First-principles data

BeSO4 (I-4) (-2.4% biaxial strain in the (001) plane) was studied in DFT-LDA, where its m_e* equals 0.61 m_0.
Within DFT-LDA, PbCdSe2 (R-3m) (remark: doubtful: the gap is so narrow that the bands may be inverted) is found to have a m_e* of 0.19 m_0.
Within r²SCAN, NaNCO (#160) is found to have a m_e* of 0.63 m_0.
Mg2ZnTe3 (magnesium zinc telluride) (#119) was studied in GGA-PBEsol, where its m_e* equals 0.14 m_0.
BeZnS2 (beryllium zinc sulfide) (#115) (uniaxial [100] strain of +1%, laterally clamped) was studied in GGA-PBEsol, where its m_e* equals 0.41 m_0.
Within DFT-LDA, O3-NaCoO2 (under biaxial strain of +0.5% in the (0001) plane) is found to have a m_e* of 1.05 m_0.
Within DFT-LDA, GaB3P4 (#215) is found to have a m_e* of 0.23 m_0.
B2NP (#115) (under biaxial strain of -1% in the (001) plane) was studied in GFN1-xTB (tight binding), where its m_e* equals 0.96 m_0.
Within WC, zinc-blende BeS (at 3 GPa) is found to have a m_e* of 0.35 m_0.
Within DFT-LDA, Y3LuNi4Sb4 (yttrium lutetium nickel antimonide) (#215) (remark: doubtful: the gap is so narrow that the bands may be inverted) is found to have a m_e* of 0.72 m_0.
MgHgS2 (P-4m2) (+2% biaxial strain in the (001) plane, other dimensions held) was studied in GGA-PBEsol, where its m_e* equals 0.13 m_0.
Within DFT-LDA, TiSiC2 (#156) (uniaxial [11-20] strain of +2.25%) (remark: doubtful: the k-points may have missed a band edge, or a crossing of bands) is found to have a m_e* of 0.30 m_0.
T2-MgAl2C2 (under biaxial strain of -1.6% in the (11-20) plane) was studied in GGA-PBEsol, where its m_e* equals 0.36 m_0.
Within DFT-LDA, half-Heusler TiNiSi (uniaxial [001] strain of -1.2%) (remark: doubtful) is found to have a m_e* of 0.90 m_0.
wurtzite BN was studied in GFN1-xTB (tight binding) (remark: doubtful), where its m_e* equals 1.34 m_0.
CaCN2 (R-3m) was studied in GLLB-SC, where its m_e* equals 0.61 m_0.